DFT results

crystal & symmetry & system & functional & E(first peak) − E(first inflection) [eV] \\
\hline
BaTm2NiO5 (barium thulium nickel oxide) & Immm & - & r2SCAN & 5.6 \\
Zr4ON3 & Cmmm & - & r2SCAN & 2.3 \\
Sr4N2Cl5 & Immm & - & r2SCAN & 0.4 \\
sodium cuprate(III) & C2/m & element: O, hole: whole & r2SCAN & 0.5 \\
CoAl3O6 & R3 & - & r2SCAN & 0.4 \\
Nd2SBr2 & R-3m & - & r2SCAN & 0.6 \\
nickel selenate & Cmcm & - & r2SCAN & 0.5 \\
La2Cu2O5 & Pbam & - & r2SCAN & 0.6 \\